We ran HSE06 on a Pd dopant on a Sn site (Pd_Sn) in rutile O₂Sn (charge -1, spin 1/2, about C2h symmetry, nucleus: Sn with 6 O at 2.05 to 2.09 Å, 3.68 Å from the atom with the most spin, mean of 2 alike) (remark: rough, as it's sensitive to the k-mesh; the isotropic part lacks core polarization) and found that its isotropic ¹¹⁹Sn hyperfine coupling a is -14.5 MHz and its axial ¹¹⁹Sn hyperfine coupling b (A∥ = a + 2b) is -1.06 MHz.